DFT results

[DFT-r2SCAN] ZnAl2O4 spinel (Fd-3m): crystallographic density Dx = 4.62 g/cm^3, decomposition energy ΔEd (compound minus competing phases) = -66 meV per atom, cohesive energy Ec = 5.76 eV atom⁻¹; vs experimental value: density 4.6 g/cm³ (gahnite, cubic spinel, mineral, specific gravity)
[r2SCAN+rVV10] Pb2CdBr6 (P-31m): crystallographic density Dx = 5.57 g/cm^3, decomposition energy ΔEd (compound minus competing phases) = 38 meV per atom, cohesive energy Ec = 2.84 eV atom⁻¹
[DFT-r2SCAN] Zr₄Ga₃Ge (zirconium gallium germanide) (Pmm2): crystallographic density Dx = 7.04 g/cm^3, decomposition energy ΔEd (compound minus competing phases) = -1 meV per atom, cohesive energy Ec = 5.19 eV atom⁻¹, total DOS at the Fermi energy = 0.48 per eV per atom
[DFT-r2SCAN] K-Pt compound KPt₅ (P6/mmm): crystallographic density Dx = 15.09 g/cm^3, decomposition energy ΔEd (compound minus competing phases) = 32 meV per atom, cohesive energy Ec = 5.00 eV atom⁻¹, total DOS at the Fermi energy = 0.79 per eV per atom
[DFT-r2SCAN] LiSrAgSiS4 (I-4): crystallographic density Dx = 3.52 g/cm^3, decomposition energy ΔEd (compound minus competing phases) = 0 meV per atom, cohesive energy Ec = 4.14 eV atom⁻¹
[DFT-r2SCAN] bismuth orthoborate (P2₁/c): crystallographic density Dx = 6.77 g/cm^3, decomposition energy ΔEd (compound minus competing phases) = -1 meV per atom, cohesive energy Ec = 5.35 eV atom⁻¹
[DFT-PBEsol] Pt₃Ge₂ (platinum germanide) (Cmcm): crystallographic density Dx = 15.18 g/cm^3, decomposition energy ΔEd (compound minus competing phases) = 8 meV per atom, total DOS at the Fermi energy = 0.37 per eV per atom
[DFT-r2SCAN] Ba-Ag-Sn compound Ba₂Ag₂Sn (Immm): crystallographic density Dx = 6.51 g/cm^3, decomposition energy ΔEd (compound minus competing phases) = 24 meV per atom, cohesive energy Ec = 3.10 eV atom⁻¹, total DOS at the Fermi energy = 0.17 per eV per atom
[DFT-r2SCAN] InNb₆Te₈ (indium niobium telluride) (P6̄): crystallographic density Dx = 7.57 g/cm^3, decomposition energy ΔEd (compound minus competing phases) = 22 meV per atom, cohesive energy Ec = 4.44 eV atom⁻¹, total DOS at the Fermi energy = 0.34 per eV per atom
[DFT-r2SCAN] Mg-Cu-Ga compound MgCuGa (Amm2): crystallographic density Dx = 5.63 g/cm^3, decomposition energy ΔEd (compound minus competing phases) = 47 meV per atom, cohesive energy Ec = 2.99 eV atom⁻¹, total DOS at the Fermi energy = 0.26 per eV per atom
[DFT-r2SCAN] LaCu₂Ge₂ (lanthanum copper germanide) (I4/mmm): crystallographic density Dx = 7.55 g/cm^3, decomposition energy ΔEd (compound minus competing phases) = -58 meV per atom, cohesive energy Ec = 4.50 eV atom⁻¹, total DOS at the Fermi energy = 0.29 per eV per atom
[DFT-r2SCAN] Cu₃Ni₄ZrO₁₂ (copper nickel zirconium oxide) (Im3̄): crystallographic density Dx = 6.49 g/cm^3, decomposition energy ΔEd (compound minus competing phases) = 52 meV per atom, cohesive energy Ec = 4.80 eV atom⁻¹, total DOS at the Fermi energy = 0.20 per eV per atom
[DFT-r2SCAN] Ti-Ru-Hg compound Ti₄RuHg (P4/mmm): crystallographic density Dx = 8.19 g/cm^3, decomposition energy ΔEd (compound minus competing phases) = 32 meV per atom, cohesive energy Ec = 4.59 eV atom⁻¹, total DOS at the Fermi energy = 0.69 per eV per atom
[DFT-r2SCAN] arsenic monoselenide (P2₁/c): crystallographic density Dx = 4.36 g/cm^3, decomposition energy ΔEd (compound minus competing phases) = -3 meV per atom, cohesive energy Ec = 2.82 eV atom⁻¹; vs experimental value: density 4.811 g/cm³ (monoclinic)
[DFT-r2SCAN] Zn₁₆Hf₁₅MoO₄₈ (zinc hafnium molybdenum oxide) (P1): crystallographic density Dx = 8.14 g/cm^3, decomposition energy ΔEd (compound minus competing phases) = 77 meV per atom, cohesive energy Ec = 6.06 eV atom⁻¹
[r2SCAN+rVV10] Ba2Ge2Te5 (Pna21): crystallographic density Dx = 5.69 g/cm^3, decomposition energy ΔEd (compound minus competing phases) = -30 meV per atom, cohesive energy Ec = 3.82 eV atom⁻¹; vs experimental value: density 5.74 g/cm³ (orthorhombic, calculated from X-ray cell)